Calculated properties

* the gas-phase protolysis PtCl2(CO)2 + CH3CH(CH3)OH → Pt(CH3CH(CH3)O)Cl(CO)2 + HCl: ωB97X-D3(BJ) entropy of the singlet transition state for step 2 of 2 relative to the separated reactants at 298 K and 1 bar -176.5 J/(mol K), zero-point vibrational energy (ZPVE) of the transition state relative to the separated reactants for singlet step 2 of 2 -7.8 kJ mol⁻¹
* gas-phase dissociative ionization e⁻ + Hf(CF3)(OMe)3 → Hf(OMe)3⁺ + CF3 + 2 e⁻: r2SCAN-D4//ωB97X-D3(BJ) (remark: not checked against measurements) thermodynamic energy threshold E_thr at 0 K 9.27 eV
* wurtzite AlN (space group P63mc), C on N's site, net spin 0 μB at charge +5 and 1 μB at charge +4, in a metastable form at charge +4: DFT-r2SCAN (remark: it has rearranged away from the named sites; an unsure charge correction; one charge would lose its carrier to a band; such values missed their lab check) Franck–Condon energy EFC in final charge state +5, from the ground-state geometry of initial charge state +4 0.88 eV, SHR in charge state +5, from the geometry of charge state +4 21, energy of the effective phonon mode at charge +5, 1D configuration coordinate for the +5/+4 transition 35 meV, Franck–Condon energy EFC in final charge state +4, from the ground-state geometry of initial charge state +5 1.03 eV, SHR in charge state +4, from the geometry of charge state +5 21, energy of the effective phonon mode at charge +4, 1D configuration coordinate for the +5/+4 transition 43 meV
* hydroxylated monoclinic HfO2(-111), with 2.3 terminal OH and 2.3 bridging OH per nm², band of the O-H stretch of weakly hydrogen-bonded OH bonded to two Hf (one mode per cell) at the reacting site after the step O-H* + HfI4 → O-HfI3* + HI, 1.3 nm² cell: DFT-PBEsol (remark: the product may have lower forms) mean length of the bonds involved in the stretch 0.988 angstrom
* non-crystalline SiO2 with 4.1 surface OH groups per square nanometer, reaction O-H* + Mo(PhEt)2 → O-Mo(PhEt)(PhEt·H)* (Mo(PhEt)2 = bis(ethylbenzene)molybdenum) at a full inhibitor layer of butylphosphonic acid (bound by BuPO3H2 + OH* → PC4H10O3* + H2O; 3.4 per nm²), less one molecule per cell,, slab cell with a surface area of 1.45 nm²: r2SCAN+rVV10 (remark: a spectator ligand has slipped on or left its metal; an unconfirmed saddle; one patch of a glass that a learned potential made; the slab has a lower form) transition-state H–C distance (reacting atoms) 1.45 angstrom, transition-state Mo–O distance (reacting atoms) 2.53 angstrom, transition-state O–H distance (reacting atoms) 1.18 angstrom, transition-state Mo–C distance (reacting atoms) 2.89 angstrom
* the reaction SiOC(CH3)(CHC(CH3)(O))* → acac* + Si* on Si-terminated MnP-type RhSi(011) (axes b < a < c), acac: acetylacetonate: harmonic transition-state theory on r2SCAN+rVV10//rev-vdW-DF2 (remark: the same calculation in rev-vdW-DF2 missed its lab check on barriers) log10 of the forward rate constant in s⁻¹ at 200 °C 2.4, log10 of the forward rate constant in s⁻¹ at 300 °C 4.5, log10 of the forward rate constant in s⁻¹ at 400 °C 6.0, log₁₀(k_−1/s⁻¹), reverse step, per site with θ = 1 for each reacting adsorbate, T = 300 °C 6.4
* Pd (space group Fm-3m), interstitial Cl, under 1 bar of Cl2, if no compound forms: RPBE on rescaled r2SCAN geometries (remark: not checked against measurements; run without spin, though r2SCAN would give the crystal moments) log₁₀ ceq (dissolved Cl atoms per host atom, T = 100 °C) -50.8, log₁₀ ceq (dissolved Cl atoms per host atom, T = 400 °C) -30.3, log₁₀ ceq (dissolved Cl atoms per host atom, T = 800 °C) -20.8
* the gas-phase dissociative electron attachment e⁻ + GaMe(nPr) → GaMe + nPr⁻: ωB97M-V//ωB97X-D3(BJ) (remark: not checked against measurements) thermodynamic energy threshold E_thr at 0 K 1.25 eV
* polar orthorhombic (Pca21) ZrO2 with Nb on 3.12% of the cation sites and N on 1.56% of the anion sites, stress-free, one quasi-random Zr31NbO63N cell: r2SCAN+rVV10 effective coordination number around N 3.3, mean bond length around N 2.090 angstrom
* a-InGaZnO4 obtained at a quenching rate of 270 K ps⁻¹, O atom (bonded to 1 In, 2 Ga and 1 Zn at 1.85 to 2.17 Å), pristine, quenched model 3: DFT-r2SCAN (remark: such values missed their lab check; a learned potential made the glass) ¹⁷O NMR quadrupolar coupling parameter C_Q 1.96 MHz, asymmetry parameter of the nuclear quadrupole interaction 0.74
* rutile TiO2 with 1 Al_Ti and 1 H_i per 8-f.u. cell, coherent epitaxial (101) film on IrO2, most stable of the arrangements tested, P1 structure, in the ideal rutile frame: PBEsol on r2SCAN+rVV10 geometries (remark: not checked against measurements; for one orientation of the dopants) mean Born dynamical charge of aluminum in the a direction 3.57 e, average Al Born charge Z* parallel to b 3.53 e, avg. Al Born effective charge (BEC, cc component) 3.88 e, mean Born dynamical charge of titanium in the a direction 6.08 e, average Ti Born charge Z* parallel to b 5.65 e, avg. Ti Born effective charge (BEC, cc component) 6.95 e
* O on S's site beside O on S's site in the same plane in free-standing monolayer 2H-MoS2: rev-vdW-DF2 (remark: not checked against measurements) E_f(q=0), references O2 gas and α-S -2.71 eV